Q: What does DFT (r2SCAN) give for kotulskite (PdTe) (+1.5% biaxial strain parallel to (0001), zero out-of-plane strain)?
A: The density of states within about 0.2 eV of the Fermi level is 0.504 states/eV per atom, the mean Fermi velocity is 5.856 10⁵ m/s, the Drude plasma energy (mean over directions) is 5.573 eV, the Drude plasma energy (in the basal plane) is 5.069 eV, the Drude plasma energy (along c) is 6.465 eV and the resistivity times mean free path, ρλ (mean over directions) is 10.36 10⁻¹⁶ Ω m².

Experimentally, AuCu3 (Pm-3m) has a C11 of 190.7 GPa (fcc, single crystal, ordered), a C12 of 138.3 GPa (fcc, single crystal, ordered) and a C44 of 66.3 GPa (fcc, single crystal, ordered). Experimentally, AuCu3 (fcc, Fm-3m) has a Young's modulus of 114.74 GPa (polycrystal).
Q: What does DFT-PBEsol give for L12 AuCu₃?
A: The density of states within about 0.2 eV of the Fermi level is 0.281 states/eV per atom, the shear modulus (Hill average) is 57.07 GPa, the Young's modulus (Hill average) is 154.4 GPa, the elastic constant C11 is 219.5 GPa, the elastic constant C12 is 152.7 GPa and the elastic constant C44 is 81.69 GPa.

Task: estimate the DFT-PBEsol result for AgCu2Sn in P-6m2.
Answer: density of states within about 0.2 eV of the Fermi level 0.409 states/eV per atom, mean Fermi velocity 9.490 10⁵ m/s, elastic constant C11 101.2 GPa, elastic constant C12 109.0 GPa, elastic constant C13 75.29 GPa and elastic constant C33 154.6 GPa

Task: estimate the DFT (LDA) result for CHfNW in P3m1, No. 156.
Answer: density of states within about 0.2 eV of the Fermi level 0.369 states/eV per atom and mean Fermi velocity 3.630 10⁵ m/s